Crystal, Symmetry, Case, Theory, Remark, Result, observed
Sc2AgZn, Cmcm, -, PET-OMat-S (machine-learned potential), -, Voigt–Reuss–Hill shear modulus 35.52 GPa; isotropic Young's modulus in the Voigt–Reuss–Hill (VRH) scheme 92.00 GPa; Poisson's ratio from the Hill-averaged bulk and shear moduli 0.295; polycrystalline longitudinal elastic wave velocity vl 4.680 km s⁻¹; transverse sound velocity vt of the polycrystalline aggregate 2.524 km s⁻¹; Debye characteristic temperature from elastic data 311.2 K, -
Ta2CoAl3, R-3m, -, EAM (force field), doubtful: it relaxed to a cell whose proportions differ from the given one's by over 8%, Voigt–Reuss–Hill shear modulus 36.53 GPa; isotropic Young's modulus in the Voigt–Reuss–Hill (VRH) scheme 99.96 GPa; elastic stiffness coefficient c11 169.3 GPa; elastic stiffness coefficient c12 99.47 GPa; elastic stiffness coefficient c13 100.8 GPa; elastic stiffness coefficient c33 201.1 GPa, -
In3Al2GaN6, C2/m, -, PET-OMat-S (machine-learned potential), -, Voigt–Reuss–Hill shear modulus 101.4 GPa; isotropic Young's modulus in the Voigt–Reuss–Hill (VRH) scheme 257.9 GPa; Poisson's ratio from the Hill-averaged bulk and shear moduli 0.272; polycrystalline longitudinal elastic wave velocity vl 6.811 km s⁻¹; transverse sound velocity vt of the polycrystalline aggregate 3.811 km s⁻¹; Debye characteristic temperature from elastic data 568.7 K, -
RbInO2, R-3m, -, MACE-MPA-0 (machine-learned potential), -, Voigt–Reuss–Hill shear modulus 39.53 GPa; isotropic Young's modulus in the Voigt–Reuss–Hill (VRH) scheme 101.0 GPa; elastic stiffness coefficient c11 151.8 GPa; elastic stiffness coefficient c12 64.21 GPa; elastic stiffness coefficient c13 33.08 GPa; elastic stiffness coefficient c33 125.9 GPa, -
Sr2Mg5Ga3, Amm2, -, PET-MAD-S 1.6 (machine-learned potential), -, Voigt–Reuss–Hill shear modulus 18.92 GPa; isotropic Young's modulus in the Voigt–Reuss–Hill (VRH) scheme 48.33 GPa; highest Gamma-point phonon wavenumber of the calculated cell 276.5 cm^-1; Poisson's ratio from the Hill-averaged bulk and shear moduli 0.277; polycrystalline longitudinal elastic wave velocity vl 4.306 km s⁻¹; transverse sound velocity vt of the polycrystalline aggregate 2.392 km s⁻¹, -
WMnRuAl, F-43m, -, MACE-MPA-0 (machine-learned potential), -, Voigt–Reuss–Hill shear modulus 94.79 GPa; isotropic Young's modulus in the Voigt–Reuss–Hill (VRH) scheme 252.2 GPa; elastic stiffness coefficient c11 335.7 GPa; elastic stiffness coefficient c12 204.3 GPa; elastic stiffness coefficient c44 121.2 GPa; Poisson's ratio from the Hill-averaged bulk and shear moduli 0.331, -
Na2AcYTe2S2, P2/m, -, PBEsol, -, Voigt–Reuss–Hill shear modulus 20.32 GPa; isotropic Young's modulus in the Voigt–Reuss–Hill (VRH) scheme 50.43 GPa; highest Gamma-point phonon wavenumber of the calculated cell 231.2 cm^-1; Poisson's ratio from the Hill-averaged bulk and shear moduli 0.241; polycrystalline longitudinal elastic wave velocity vl 3.535 km s⁻¹; transverse sound velocity vt of the polycrystalline aggregate 2.065 km s⁻¹, -
ScTaO4, I-4m2, -, PET-OMAD-S (machine-learned potential), -, Voigt–Reuss–Hill shear modulus 53.53 GPa; isotropic Young's modulus in the Voigt–Reuss–Hill (VRH) scheme 145.5 GPa; elastic stiffness coefficient c11 384.2 GPa; elastic stiffness coefficient c12 95.67 GPa; elastic stiffness coefficient c13 120.9 GPa; elastic stiffness coefficient c33 186.3 GPa, -
ZrGa2Ge, P4/mmm, -, PET-MAD-S 1.6 (machine-learned potential), doubtful: it relaxed to a cell whose proportions differ from the given one's by over 8%, Voigt–Reuss–Hill shear modulus 23.87 GPa; isotropic Young's modulus in the Voigt–Reuss–Hill (VRH) scheme 65.77 GPa; elastic stiffness coefficient c11 150.4 GPa; elastic stiffness coefficient c12 73.36 GPa; elastic stiffness coefficient c13 71.63 GPa; elastic stiffness coefficient c33 97.01 GPa, -
Ba6S5, C2/m, -, PBEsol, -, Voigt–Reuss–Hill shear modulus 21.04 GPa; isotropic Young's modulus in the Voigt–Reuss–Hill (VRH) scheme 52.71 GPa; Poisson's ratio from the Hill-averaged bulk and shear moduli 0.253; polycrystalline longitudinal elastic wave velocity vl 3.841 km s⁻¹; transverse sound velocity vt of the polycrystalline aggregate 2.209 km s⁻¹; Debye characteristic temperature from elastic data 224.4 K, -
wurtzite InAs, P63mc, -, r2SCAN, -, Voigt–Reuss–Hill shear modulus 28.37 GPa; isotropic Young's modulus in the Voigt–Reuss–Hill (VRH) scheme 73.12 GPa; elastic stiffness coefficient c11 99.01 GPa; elastic stiffness coefficient c12 42.60 GPa; elastic stiffness coefficient c13 30.23 GPa; elastic stiffness coefficient c33 114.8 GPa, "InAs (F-43m): shear modulus = 28 GPa, Young's modulus = 76 GPa (polycrystal)"
ordered GaP0.25As0.75, P-4m2, -, PBEsol, -, Voigt–Reuss–Hill shear modulus 45.54 GPa; isotropic Young's modulus in the Voigt–Reuss–Hill (VRH) scheme 113.2 GPa; elastic stiffness coefficient c11 142.7 GPa; elastic stiffness coefficient c12 25.72 GPa; elastic stiffness coefficient c13 51.90 GPa, -
ordered AgZnAl0.5Ga0.5S3, P1, -, PET-MAD-S 1.6 (machine-learned potential), -, Voigt–Reuss–Hill shear modulus 23.56 GPa; isotropic Young's modulus in the Voigt–Reuss–Hill (VRH) scheme 63.24 GPa; Poisson's ratio from the Hill-averaged bulk and shear moduli 0.342; polycrystalline longitudinal elastic wave velocity vl 4.818 km s⁻¹; transverse sound velocity vt of the polycrystalline aggregate 2.360 km s⁻¹; Debye characteristic temperature from elastic data 287.0 K, -
Al4N3P, Pm, -, PET-OMat-S (machine-learned potential), -, Voigt–Reuss–Hill shear modulus 86.55 GPa; isotropic Young's modulus in the Voigt–Reuss–Hill (VRH) scheme 216.6 GPa; Poisson's ratio from the Hill-averaged bulk and shear moduli 0.251; Vickers hardness (empirical model) 13.07 GPa; polycrystalline longitudinal elastic wave velocity vl 9.394 km s⁻¹; transverse sound velocity vt of the polycrystalline aggregate 5.415 km s⁻¹, -
Pb2SnSSe2, P-3m1, -, PBEsol, -, Voigt–Reuss–Hill shear modulus 31.85 GPa; isotropic Young's modulus in the Voigt–Reuss–Hill (VRH) scheme 80.46 GPa; elastic stiffness coefficient c11 97.04 GPa; elastic stiffness coefficient c12 28.76 GPa; elastic stiffness coefficient c13 44.03 GPa; elastic stiffness coefficient c33 81.63 GPa, -
Rb2CdBr4, I4/mmm, -, MACE-MPA-0 (machine-learned potential), -, Voigt–Reuss–Hill shear modulus 5.64 GPa; isotropic Young's modulus in the Voigt–Reuss–Hill (VRH) scheme 14.78 GPa; elastic stiffness coefficient c11 25.19 GPa; elastic stiffness coefficient c12 4.34 GPa; elastic stiffness coefficient c13 8.61 GPa; elastic stiffness coefficient c33 23.89 GPa, -
MgAl2GeN4, I-42m, -, vdW-DF-cx, -, Voigt–Reuss–Hill shear modulus 92.61 GPa; isotropic Young's modulus in the Voigt–Reuss–Hill (VRH) scheme 234.4 GPa; elastic stiffness coefficient c11 246.3 GPa; elastic stiffness coefficient c12 118.6 GPa; elastic stiffness coefficient c13 139.6 GPa, -
HfMo2SiC4, P3m1, -, SevenNet-l3i5 (machine-learned potential), doubtful: it relaxed to a cell whose proportions differ from the given one's by over 8%, Voigt–Reuss–Hill shear modulus 47.44 GPa; isotropic Young's modulus in the Voigt–Reuss–Hill (VRH) scheme 131.3 GPa; elastic stiffness coefficient c11 293.4 GPa; elastic stiffness coefficient c12 231.1 GPa; elastic stiffness coefficient c13 94.08 GPa; elastic stiffness coefficient c33 291.8 GPa, -
TaNiCo2Cu2, Imm2, -, MACE-MPA-0 (machine-learned potential), -, Voigt–Reuss–Hill shear modulus 77.05 GPa; isotropic Young's modulus in the Voigt–Reuss–Hill (VRH) scheme 206.6 GPa; highest Gamma-point phonon wavenumber of the calculated cell 385.4 cm^-1; TaNiCu4–TaNiCo4 mixing energy (F-43m endmembers as reference) 58.20 meV per atom; Poisson's ratio from the Hill-averaged bulk and shear moduli 0.341; polycrystalline longitudinal elastic wave velocity vl 5.404 km s⁻¹, -
Cd2HgZn3O6, P3m1, -, MACE-MPA-0 (machine-learned potential), -, Voigt–Reuss–Hill shear modulus 23.76 GPa; isotropic Young's modulus in the Voigt–Reuss–Hill (VRH) scheme 66.21 GPa; elastic stiffness coefficient c11 140.2 GPa; elastic stiffness coefficient c12 75.89 GPa; elastic stiffness coefficient c13 79.01 GPa; elastic stiffness coefficient c33 196.9 GPa, -
RbKHgTe, F-43m, -, PET-OMat-S (machine-learned potential), -, Voigt–Reuss–Hill shear modulus 7.82 GPa; isotropic Young's modulus in the Voigt–Reuss–Hill (VRH) scheme 19.58 GPa; elastic stiffness coefficient c11 22.01 GPa; elastic stiffness coefficient c12 8.77 GPa; elastic stiffness coefficient c44 8.74 GPa; Poisson's ratio from the Hill-averaged bulk and shear moduli 0.252, -
Fe5SiAs, P4/mmm, -, MACE-MPA-0 (machine-learned potential), doubtful: it relaxed to a cell whose proportions differ from the given one's by over 8%, Voigt–Reuss–Hill shear modulus 55.44 GPa; isotropic Young's modulus in the Voigt–Reuss–Hill (VRH) scheme 147.4 GPa; elastic stiffness coefficient c11 232.6 GPa; elastic stiffness coefficient c12 72.02 GPa; elastic stiffness coefficient c13 126.9 GPa; elastic stiffness coefficient c33 180.2 GPa, -
TaB4, P63/mmc, -, SevenNet-l3i5 (machine-learned potential), -, Voigt–Reuss–Hill shear modulus 136.6 GPa; isotropic Young's modulus in the Voigt–Reuss–Hill (VRH) scheme 352.4 GPa; elastic stiffness coefficient c11 426.4 GPa; elastic stiffness coefficient c12 138.3 GPa; elastic stiffness coefficient c13 167.9 GPa; elastic stiffness coefficient c33 831.4 GPa, -
Mn2GeSe4, I-42m, -, SevenNet-l3i5 (machine-learned potential), doubtful: it relaxed to a cell whose proportions differ from the given one's by over 8%, Voigt–Reuss–Hill shear modulus 11.43 GPa; isotropic Young's modulus in the Voigt–Reuss–Hill (VRH) scheme 30.81 GPa; Poisson's ratio from the Hill-averaged bulk and shear moduli 0.348; polycrystalline longitudinal elastic wave velocity vl 3.372 km s⁻¹; transverse sound velocity vt of the polycrystalline aggregate 1.628 km s⁻¹; Debye characteristic temperature from elastic data 180.7 K, -
Mg4Bi2O, I4/mmm, -, MACE-MPA-0 (machine-learned potential), -, Voigt–Reuss–Hill shear modulus 27.15 GPa; isotropic Young's modulus in the Voigt–Reuss–Hill (VRH) scheme 67.00 GPa; elastic stiffness coefficient c11 76.80 GPa; elastic stiffness coefficient c12 21.49 GPa; elastic stiffness coefficient c13 24.66 GPa; elastic stiffness coefficient c33 83.16 GPa, -
ScCdGa, P-6m2, -, PET-OMat-S (machine-learned potential), -, Voigt–Reuss–Hill shear modulus 38.84 GPa; isotropic Young's modulus in the Voigt–Reuss–Hill (VRH) scheme 98.59 GPa; elastic stiffness coefficient c11 128.8 GPa; elastic stiffness coefficient c12 54.62 GPa; elastic stiffness coefficient c13 45.85 GPa; elastic stiffness coefficient c33 98.22 GPa, -
YPdGa2, R-3m, -, MACE-MPA-0 (machine-learned potential), -, Voigt–Reuss–Hill shear modulus 35.01 GPa; isotropic Young's modulus in the Voigt–Reuss–Hill (VRH) scheme 91.39 GPa; elastic stiffness coefficient c11 158.6 GPa; elastic stiffness coefficient c12 66.34 GPa; elastic stiffness coefficient c13 48.14 GPa; elastic stiffness coefficient c33 93.24 GPa, -
BAl4As4Sb, I-4m2, -, PET-MAD-S 1.6 (machine-learned potential), -, Voigt–Reuss–Hill shear modulus 43.12 GPa; isotropic Young's modulus in the Voigt–Reuss–Hill (VRH) scheme 107.6 GPa; elastic stiffness coefficient c11 125.0 GPa; elastic stiffness coefficient c12 31.27 GPa; elastic stiffness coefficient c13 50.83 GPa; elastic stiffness coefficient c33 126.8 GPa, -
CoCu7, Fmmm, -, MACE-MPA-0 (machine-learned potential), -, Voigt–Reuss–Hill shear modulus 51.15 GPa; isotropic Young's modulus in the Voigt–Reuss–Hill (VRH) scheme 136.2 GPa; highest Gamma-point phonon wavenumber of the calculated cell 241.7 cm^-1; Poisson's ratio from the Hill-averaged bulk and shear moduli 0.331; polycrystalline longitudinal elastic wave velocity vl 4.807 km s⁻¹; transverse sound velocity vt of the polycrystalline aggregate 2.414 km s⁻¹, -
CsBr, P63/mmc, started as P63/mmc, PET-OMAD-S (machine-learned potential), -, Voigt–Reuss–Hill shear modulus 4.54 GPa; isotropic Young's modulus in the Voigt–Reuss–Hill (VRH) scheme 12.15 GPa; total energy with respect to the CsCl structure type 6.14 meV per atom; Poisson's ratio from the Hill-averaged bulk and shear moduli 0.337; polycrystalline longitudinal elastic wave velocity vl 2.191 km s⁻¹; transverse sound velocity vt of the polycrystalline aggregate 1.086 km s⁻¹, "CsBr (CsCl structure, Pm-3m): transverse speed of sound = 1.393 km/s (polycrystal, derived from elastic constants and density, VRH average); CsBr (CsCl type, Pm-3m): longitudinal speed of sound = 2.478 km/s (single crystal, 298 K, Hill average of single-crystal constants, ultrasonic pulse); CsBr (Pm-3m): shear modulus = 8.6 GPa, Young's modulus = 22 GPa, Poisson's ratio = 0.27"
KLiZnO2, P3m1, -, PET-OMAD-S (machine-learned potential), -, Voigt–Reuss–Hill shear modulus 43.78 GPa; isotropic Young's modulus in the Voigt–Reuss–Hill (VRH) scheme 109.2 GPa; elastic stiffness coefficient c11 131.2 GPa; elastic stiffness coefficient c12 46.87 GPa; elastic stiffness coefficient c13 37.85 GPa; elastic stiffness coefficient c33 141.6 GPa, -
Ba2SrSiCl2, Immm, -, optB88-vdW, -, Voigt–Reuss–Hill shear modulus 13.74 GPa; isotropic Young's modulus in the Voigt–Reuss–Hill (VRH) scheme 34.76 GPa; Poisson's ratio from the Hill-averaged bulk and shear moduli 0.265; polycrystalline longitudinal elastic wave velocity vl 3.426 km s⁻¹; transverse sound velocity vt of the polycrystalline aggregate 1.938 km s⁻¹, -